Simulation summary

Ag5 Ba3 (Cmcm), (0 1 0) facet, slab thickness = 11.6 Å by DFT (PBEsol) -> surface energy γ 0.45 J m⁻²
C2 Hf4 N3 Nb1 (I4mm), (1 1 0) facet, slab thickness = 9.0 Å by hybrid DFT (HSE06) (remark: doubtful: it includes the strain energy of another functional's geometry) -> surface energy γ 1.57 J m⁻²
Ta1 W5 (C2/m), (1 1 0) facet, slab thickness = 6.0 Å by r2SCAN+SOC (remark: doubtful: it includes the strain energy of another functional's geometry) -> surface energy γ 4.04 J m⁻²
C1 Mo1 V1 (P3m1), (11-20) facet, slab thickness = 5.9 Å by DFT (PBEsol) -> surface energy γ 3.71 J m⁻²
Ga1 Sb2 Y6 (P-62m), (10-10) facet, slab thickness = 14.1 Å by SG4 (remark: doubtful: it includes the strain energy of another functional's geometry) -> surface energy γ 0.97 J m⁻²
Pt3 Ti2 (Cmcm), (0 0 1) facet, slab thickness = 6.9 Å by vdW-DF-cx (remark: doubtful: it includes the strain energy of another functional's geometry) -> surface energy γ 2.06 J m⁻²
Mo1 Ni1 Ti4 (P4/mmm), (1 1 0) facet, slab thickness = 8.7 Å by DFT (r2SCAN) -> surface energy γ 1.94 J m⁻²
TaMn (Pm-3m), (110) surface, 12.8 Å film by MACE-MPA-0 (machine-learned potential) -> surface energy γ 2.51 J m⁻²
Mg4 Sr1 (I4/m), (1 0 0) facet, slab thickness = 10.8 Å by PET-OMAD-S (machine-learned potential) (remark: doubtful: the cells may differ in a second way, such as a distortion that only some of them made, so their differences needn't come from the stated change) -> surface energy γ 0.46 J m⁻²
Cd3 Hg1 S5 Zn1 (R3m), (11-20) facet, slab thickness = 8.1 Å by DFT (r2SCAN) -> surface energy γ 0.38 J m⁻²
C2 Mo1 Ta1 V1 (R3m), (11-20) facet, slab thickness = 9.1 Å by hybrid DFT (HSE06) (remark: doubtful: it includes the strain energy of another functional's geometry) -> surface energy γ 3.20 J m⁻²
Y3AuZn2 (P4/mmm), (110) surface, 7.5 Å film by PET-OMat-S (machine-learned potential) -> surface energy γ 0.92 J m⁻²
S4 Sn1 Ti1 (Imma), (1 1 0) facet, slab thickness = 5.0 Å by DFT (PBEsol) -> surface energy γ 0.35 J m⁻²
As2 C2 Nb3 Ti1 (P3m1), (11-20) facet, slab thickness = 4.9 Å by PET-MAD-S 1.6 (machine-learned potential) -> surface energy γ 2.37 J m⁻²
Pt3 Ti2 Zn1 (C2/m), (1 0 0) facet, slab thickness = 12.3 Å by DFT-LDA (remark: doubtful: it includes the strain energy of another functional's geometry) -> surface energy γ 2.46 J m⁻²
HfAgCuIn (F-43m), (110) surface, 9.2 Å film by optB88-vdW (remark: doubtful: it includes the strain energy of another functional's geometry) -> surface energy γ 1.32 J m⁻²
CsRbPdSe2 (Imm2), (010) surface, 19.0 Å film by DFT (r2SCAN) -> surface energy γ 0.43 J m⁻²
F6 K1 Rb2 Rh1 (Fm-3m), (1 1 0) facet, slab thickness = 9.4 Å by SevenNet-l3i5+D3(BJ) (machine-learned potential) -> surface energy γ 0.47 J m⁻²
Fe1 Mn3 (P6_3/mmc), (10-11) facet, slab thickness = 11.5 Å by DFT (r2SCAN) -> surface energy γ 3.55 J m⁻²
Be2 N2 Sr1 (I4/mcm), (1 0 0) facet, slab thickness = 11.2 Å by hybrid DFT (HSE06) -> surface energy γ 2.22 J m⁻²
Cu1 Ni3 Sn3 (Cm), (0 1 0) facet, slab thickness = 10.1 Å by r2SCAN+rVV10 -> surface energy γ 1.38 J m⁻²
TaNi5 (C2/m), (100) surface, 15.2 Å film by HSE12s (remark: doubtful: it includes the strain energy of another functional's geometry) -> surface energy γ 2.28 J m⁻²
Ag2Zn3Ga2 (C2/m), (001) surface, 6.5 Å film by AM05 (remark: doubtful: it includes the strain energy of another functional's geometry) -> surface energy γ 0.87 J m⁻²
HgZn2Te3 (I-4m2), (100) surface, 8.8 Å film by hybrid DFT (HSE06) -> surface energy γ 0.21 J m⁻²
Bi1 In1 O2 (P6_3/mmc), (10-10) facet, slab thickness = 5.8 Å by DFT (r2SCAN) -> surface energy γ 0.67 J m⁻²
Ni6Zn8Ga (R-3), (0001) surface, 9.7 Å film by r2SCAN+rVV10 -> surface energy γ 1.69 J m⁻²
In1 Ta3 (P4/mmm), (1 1 0) facet, slab thickness = 7.2 Å by DFT-LDA (remark: doubtful: it includes the strain energy of another functional's geometry) -> surface energy γ 2.25 J m⁻²
CaPtP (P-6m2), (11-20) surface, 22.1 Å film by optB86b-vdW (remark: doubtful: it includes the strain energy of another functional's geometry) -> surface energy γ 1.37 J m⁻²
Ru4 Ti5 Zn1 (P4/mmm), (1 0 1) facet, slab thickness = 9.0 Å by hybrid DFT (HSE06) (remark: doubtful: it includes the strain energy of another functional's geometry) -> surface energy γ 2.90 J m⁻²
Ba1 Mg1 Si1 (Pnma), (0 1 0) facet, slab thickness = 11.9 Å by rMS-RPBEl -> surface energy γ 0.71 J m⁻²
Mn1 P1 Rh1 (Pnma), (0 0 1) facet, slab thickness = 3.5 Å by PET-OMat-S (machine-learned potential) -> surface energy γ 1.49 J m⁻²
ZrCoNiSn (F-43m), (110) surface, 8.8 Å film by DFT (r2SCAN) -> surface energy γ 1.48 J m⁻²